Q: What does DFT-PBEsol give for Ta4GeC3 in P6_3/mmc, No. 194?
A: The average volume per atom is 12.4 Å³ per atom.